NbMoRu$_6$ (space group P4/mmm, tetragonal) (+1% isotropic strain within the (001) plane) was studied in PET-OMat-S (machine-learned potential), where its mean atomic volume equals 14.7 Å³ per atom.

Mn$_3$Ru$_3$Sn$_2$ (space group P4mm, tetragonal) was studied in GGA-PBEsol, where its mean atomic volume equals 14.4 Å³ per atom.

Rb$_2$Nb$_4$V$_2$O$_{13}$ (space group C2/m, monoclinic) was studied in PBE+U, where its mean atomic volume equals 14.9 Å³ per atom.

CsSnI2Br (space group P4/mmm) (+0.8% biaxial strain in the (001) plane) was studied in LDA, where its mean atomic volume equals 42.2 Å³ per atom.

In2GaP3 (space group P3m1) (+2% biaxial strain in the (0001) plane) was studied in GFN1-xTB (tight binding), where its mean atomic volume equals 25.5 Å³ per atom.

TiRuO$_4$ (space group Pmn2$_1$, orthorhombic) was studied in MACE-MPA-0 (machine-learned potential), where its mean atomic volume equals 10.9 Å³ per atom.

Within PET-MAD-S 1.6 (machine-learned potential), Ti$_3$MoSi$_3$Ge (space group Pmm2, orthorhombic) is found to have a mean atomic volume of 14.8 Å³ per atom.

RuCoSi$_2$ (space group P2$_1$, monoclinic) (-1% isotropic strain within the (001) plane) was studied in GGA-PBEsol, where its mean atomic volume equals 11.8 Å³ per atom.

Within PET-OMat-S (machine-learned potential), Ba$_2$FeTaO$_6$ (space group P4/mmm, tetragonal) is found to have a mean atomic volume of 13.9 Å³ per atom.

W2MoO9 (space group Cmmm) (+2.25% biaxial strain in the (001) plane) was studied in PET-OMAD-S (machine-learned potential), where its mean atomic volume equals 15.7 Å³ per atom.

LaScNb$_2$O$_8$ (space group C2, monoclinic) was studied in LDA, where its mean atomic volume equals 11.8 Å³ per atom.

Within SevenNet-0 (machine-learned potential), MgCd$_2$Zn$_5$Te$_8$ (space group P3m1, trigonal) is found to have a mean atomic volume of 31.8 Å³ per atom.